Simulation summary

crystal  symmetry  case  functional  remark  highest spin moment of any atom [μ_B]
monoclinic ITeV  P21/m  -  HSE06+D3  -  2.233
CaPS3  -  Se substituting for P in a sheet, 1 in 6  r²SCAN  doubtful: the cell's symmetry or starting geometry may have kept it from a lower structure  0.165
Ti6WO12  R-3  -  r2SCAN+D3(BJ)  -  1.156
orthorhombic Cl5CsKNi  Imm2  -  r2SCAN50  -  1.551